{"compound": "hafnium(IV) selenide (HfSe2)", "space_group": "P6_3/mmc, hexagonal", "system": "two-dimensional crystal, 4 layers thick", "method": "PBE+D3(BJ)", "remark": "doubtful: the cell may not be fully relaxed", "separation of the outermost nuclei along the surface normal [Å]": 22.46, "average interlayer spacing [Å]": 6.365}
{"compound": "Be2Zn3O5", "space_group": "Imm2, orthorhombic", "method": "LAK", "remark": "doubtful: it includes the strain energy of another functional's geometry", "heat of formation [eV/atom]": -2.2}
{"compound": "gallium mononitride (GaN)", "space_group": "P6_3mc, hexagonal", "system": "neutral native N interstitial (N_i), 36-atom supercell at +3.6% equibiaxial strain parallel to (0001), N-rich growth conditions", "method": "DFT (LDA)", "remark": "doubtful: it includes the strain energy of another functional's geometry", "formation energy E_f [eV]": 2.7}
{"compound": "Zr2NiPdSn2", "space_group": "P-4m2", "method": "DFT-PBE", "volumetric mass density [g/cm3]": 7.861, "mean NN distance [Å]": 2.693, "mean interatomic distance between nickel and its 8 nearest neighbouring atoms [Å]": 2.685, "mean interatomic distance between palladium and its 8 nearest neighbouring atoms [Å]": 2.750}